HISS run on phi-AgIn2 in I4/mcm, at 0.5 GPa finished: calculated band gap = 0.00 eV [observed: AgIn2 (C16, I4/mcm) at ambient pressure: band gap 0 eV (a metal, no gap)]
PET-OMat-S (machine-learned potential) run on K2Mg3PbP4 in C222 finished: E_form = -0.42 eV per atom
r2SCAN+SOC run on monoclinic CsLi2Cl2I in No. 11 finished: volume per atom = 31.7 A^3/atom
N12-SX run on monoclinic Rb4HIBr2 in No. 10 finished: volume per atom = 41.7 A^3/atom
hybrid DFT (HSE06) run on pyrite-type platinum pernitride finished: calculated band gap = 2.42 eV
DFT (PBEsol) run on rhombohedral ScWN3 in No. 161 finished: E_form = -1.03 eV per atom
DFT (LDA) run on monoclinic Zn2Cd3SeS4 in No. 8 finished: hole conductivity effective mass (directional harmonic mean) = 0.292 m_0
DFT (r2SCAN) run on orthorhombic Ga2Al2N3Sb in No. 35 finished: E_form = -0.34 eV per atom
r2SCAN+D4 run on RbKGaF5 in Pmmm (remark: without LO-TO splitting) finished: highest optical phonon frequency at Γ = 525 1/cm
DFT (PBEsol) run on rhombohedral scandium(III) sulfide in No. 167, +0.8% biaxial strain parallel to (11-20) finished: ε(0) = 23.5
DFT (LDA) run on cubic Li2BiIO6 in No. 225 (remark: without LO-TO splitting) finished: highest optical phonon frequency at Γ = 669 1/cm
MS2 run on NaBeBi in P63/mmc finished: conduction-band effective mass = 0.39 m_0